Calculated properties

the gas-phase dissociative ionization e⁻ + RuCl2(CO)3 → RuCl2(CO)2 + CO⁺ + 2 e⁻ by PBE0-D3(BJ)//ωB97X-D3(BJ) (remark: not checked against measurements) → thermochemical threshold energy at 0 K 15.40 eV
reaction SeBr2(g) + e⁻ → SeBr⁻(g) + Br(g) by B2GP-PLYP-D3(BJ)//ωB97X-D3(BJ) (remark: not checked against measurements) → thermochemical threshold energy at 0 K -0.44 eV
dissociative ionization of gaseous HfCl3(NiPr2) into HfCl2(NiPr2) + Cl⁺ + 2 e⁻ by electron impact by ωB97M-V//ωB97X-D3(BJ) (remark: not checked against measurements) → thermochemical threshold energy at 0 K 18.40 eV
gas-phase dissociative ionization e⁻ + Mo(iPrCp)H2 → Mo(iPrCp)H⁺ + H + 2 e⁻ by ωB97M-V//ωB97X-D3(BJ) (remark: not checked against measurements; a ground state's spin is unsure) → thermochemical threshold energy at 0 K 8.90 eV
gas-phase ion-pair formation e⁻ + SiH3Me → SiH2Me⁺ + H⁻ + e⁻ by r²SCAN-D4//ωB97X-D3(BJ) (remark: not checked against measurements) → thermochemical threshold energy at 0 K 10.58 eV
the gas-phase dissociative ionization e⁻ + CF2Cl2 → CFCl2 + F⁺ + 2 e⁻ by ωB97M-V//ωB97X-D3(BJ) → thermochemical threshold energy at 0 K 22.37 eV
gas-phase dissociative ionization e⁻ + Ta(NtBu)H → TaH⁺ + NtBu + 2 e⁻ by ωB97M-V//ωB97X-D3(BJ) (remark: not checked against measurements; a ground state's spin is unsure; spin-contaminated; lacks the spin-orbit correction) → thermochemical threshold energy at 0 K 13.14 eV
gas-phase dissociative electron attachment e⁻ + GeMe3(OiPr) → GeMe2(OiPr) + CH3⁻ by PBE0-D3(BJ)//ωB97X-D3(BJ) (remark: not checked against measurements) → thermochemical threshold energy at 0 K 3.38 eV
the gas-phase dissociative ionization e⁻ + IrCp(CO)(py) → IrCp(py)⁺ (rearranged) + CO + 2 e⁻, py: pyridine by B2GP-PLYP-D3(BJ)//ωB97X-D3(BJ) (remark: not checked against measurements) → thermochemical threshold energy at 0 K 8.07 eV
gas-phase dissociative electron attachment e⁻ + BCl3(NMe3) → BCl2(NMe3) + Cl⁻ by B2GP-PLYP-D3(BJ)//ωB97X-D3(BJ) (remark: not checked against measurements) → thermochemical threshold energy at 0 K 1.39 eV
PH(NCO) + H⁻ channel of DEA to gaseous PH2(NCO) by CCSD(T)//ωB97X-D3(BJ) (remark: not checked against measurements) → thermochemical threshold energy at 0 K 2.52 eV
gas-phase DEA channel BCl(OH)2 + e⁻ → BCl(OH) + OH⁻ by CCSD(T)//ωB97X-D3(BJ) (remark: not checked against measurements) → thermochemical threshold energy at 0 K 4.51 eV
gas-phase ion-pair formation e⁻ + InEt → In⁺ + C2H5⁻ + e⁻ by B2GP-PLYP-D3(BJ)//ωB97X-D3(BJ) (remark: not checked against measurements) → thermochemical threshold energy at 0 K 8.01 eV
gas-phase ion-pair formation e⁻ + AlH2(OEt) → AlH(OEt)⁺ + H⁻ + e⁻ by B2GP-PLYP-D3(BJ)//ωB97X-D3(BJ) (remark: not checked against measurements) → thermochemical threshold energy at 0 K 9.69 eV
gas-phase dissociative ionization e⁻ + SbH2(OEt) → SbH2 + OEt⁺ (rearranged) + 2 e⁻ by r²SCAN-D4//ωB97X-D3(BJ) (remark: not checked against measurements) → thermochemical threshold energy at 0 K 8.94 eV
gas-phase DEA channel MoOCl(NH2) + e⁻ → MoOCl + NH2⁻ by ωB97M-V//ωB97X-D3(BJ) (remark: not checked against measurements; a ground state's spin is unsure) → thermochemical threshold energy at 0 K 3.06 eV
dissociative ionization of gaseous RhH(CO) into Rh(CO) + H⁺ + 2 e⁻ by electron impact by r²SCAN-D4//ωB97X-D3(BJ) (remark: not checked against measurements) → thermochemical threshold energy at 0 K 16.52 eV
gas-phase dipolar dissociation e⁻ + W(CO)2(NH3) → W(CO)(NH3)⁻ + CO⁺ + e⁻ by r²SCAN-D4//ωB97X-D3(BJ) (remark: not checked against measurements) → thermochemical threshold energy at 0 K 15.78 eV
dissociative ionization of gaseous CFClI2 into CFClI + I⁺ + 2 e⁻ by electron impact by PBE0-D3(BJ)//ωB97X-D3(BJ) → thermochemical threshold energy at 0 K 12.11 eV
gas-phase dissociative electron attachment e⁻ + TiCpCl2 → TiCl2 + Cp⁻ by r²SCAN-D4//ωB97X-D3(BJ) (remark: not checked against measurements) → thermochemical threshold energy at 0 K 2.36 eV
gas-phase dissociative ionization e⁻ + InMe2(SH) → InMe(SH)⁺ + CH3 + 2 e⁻ by PBE0-D3(BJ)//ωB97X-D3(BJ) (remark: not checked against measurements) → thermochemical threshold energy at 0 K 9.11 eV
gas-phase ion-pair process e⁻ + V(SH)3 → V(SH)2⁺ + SH⁻ + e⁻ by ωB97M-V//ωB97X-D3(BJ) (remark: not checked against measurements) → thermochemical threshold energy at 0 K 8.57 eV
the gas-phase dissociative electron attachment e⁻ + Ru(Me-amd)(CO) → Ru(CO) + Me-amd⁻, Me-amd: N,N'-dimethylacetamidinato by PBE0-D3(BJ)//ωB97X-D3(BJ) (remark: not checked against measurements) → thermochemical threshold energy at 0 K 1.79 eV
gas-phase dissociative ionization e⁻ + MoCp2F2 → MoCp2F⁺ + F + 2 e⁻ by r²SCAN-D4//ωB97X-D3(BJ) (remark: not checked against measurements) → thermochemical threshold energy at 0 K 10.21 eV
dissociative electron capture by SeS yielding Se⁻ + S in the gas phase by PBE0-D3(BJ)//ωB97X-D3(BJ) (remark: not checked against measurements) → thermochemical threshold energy at 0 K 1.98 eV
NbCl3⁺ + O + 2e⁻ channel in electron ionization of gaseous NbOCl3 by CCSD(T)//ωB97X-D3(BJ) (remark: not checked against measurements; some of this molecule's thresholds have a large triples correction) → thermochemical threshold energy at 0 K 15.64 eV
BI2⁺ + H + 2e⁻ channel in electron ionization of gaseous BHI2 by CCSD(T)//ωB97X-D3(BJ) (remark: not checked against measurements) → thermochemical threshold energy at 0 K 11.08 eV
gas-phase dissociative ionization e⁻ + Zr(NMe2)2(OH)2 → Zr(NMe2)(OH)2⁺ + NMe2 + 2 e⁻ by r²SCAN-D4//ωB97X-D3(BJ) (remark: not checked against measurements) → thermochemical threshold energy at 0 K 9.30 eV
reaction MoO2S(g) + e⁻ → MoOS⁻(g) + O(g) by CCSD(T)//ωB97X-D3(BJ) (remark: not checked against measurements; a large triples correction) → thermochemical threshold energy at 0 K 3.58 eV
dissociative electron capture by SbS yielding Sb⁻ + S in the gas phase by PBE0-D3(BJ)//ωB97X-D3(BJ) (remark: not checked against measurements) → thermochemical threshold energy at 0 K 2.60 eV
electron-induced heterolytic cleavage MoF4Cl2 → MoF3Cl2⁺ + F⁻ in the gas phase by B2GP-PLYP-D3(BJ)//ωB97X-D3(BJ) (remark: not checked against measurements) → thermochemical threshold energy at 0 K 9.34 eV
gas-phase dissociative ionization e⁻ + AlBr3(NCMe) → AlBr3 + MeCN⁺ + 2 e⁻, NCMe: acetonitrile by B2GP-PLYP-D3(BJ)//ωB97X-D3(BJ) (remark: not checked against measurements) → thermochemical threshold energy at 0 K 13.29 eV